{"formula": "trigonal Sn3P2Se6", "sg": "P-3", "xc": "PET-MAD-S 1.6 (machine-learned potential)", "elastic stiffness coefficient c44 [GPa]": 18.37, "Poisson's ratio (Voigt–Reuss–Hill average)": 0.328, "longitudinal sound speed in the polycrystalline material [km/s]": 3.273, "speed of sound (shear waves, polycrystal) [km/s]": 1.656, "Debye characteristic temperature from elastic data [K]": 183.0}
{"formula": "rhombohedral ScInSe3", "sg": "R3m", "case": "lattice fixed to that of YInSe3", "xc": "PET-OMAD-S+D3(BJ) (machine-learned potential)", "elastic stiffness coefficient c44 [GPa]": 10.87, "Poisson's ratio (Voigt–Reuss–Hill average)": 0.225}
{"formula": "trigonal MgCd3Zn2S6", "sg": "P3m1", "xc": "PET-OMAD-S+D3(BJ) (machine-learned potential)", "elastic stiffness coefficient c44 [GPa]": 15.55, "Poisson's ratio (Voigt–Reuss–Hill average)": 0.374, "longitudinal sound speed in the polycrystalline material [km/s]": 4.618, "speed of sound (shear waves, polycrystal) [km/s]": 2.074, "Debye characteristic temperature from elastic data [K]": 249.2}
{"formula": "trigonal In4Al2SbAs5", "sg": "P3m1", "xc": "DFT-r2SCAN", "elastic stiffness coefficient c44 [GPa]": 24.99, "Poisson's ratio (Voigt–Reuss–Hill average)": 0.283, "HV (empirical estimate) [GPa]": 4.479, "longitudinal sound speed in the polycrystalline material [km/s]": 4.403, "speed of sound (shear waves, polycrystal) [km/s]": 2.421, "Debye characteristic temperature from elastic data [K]": 265.8}